DFT results

rev-vdW-DF2 run on bare Ag(111), ordered monolayer of the thiol C12H23F3S (R-SH → RS* + ½ H2, R = 12,12,12-trifluorododecyl), 3.47 molecules per nm², 1 per cell (remark: this kind of calculation missed its lab check; without the metal adatoms that real thiolates bind; such tilts were far too large) finished: chain tilt angle from the surface normal = 52 degrees
rev-vdW-DF2 run on unmodified rhodium (111), ordered monolayer of the carboxylic acid C11H5F17O2 (R-COOH → RCOO* + ½ H2, R = 1H,1H,2H,2H-perfluorodecyl), areal density 2.3 nm⁻², 1-molecule supercell (remark: this kind of calculation missed its lab check; such tilts were far too large) finished: chain tilt angle from the surface normal = 56 degrees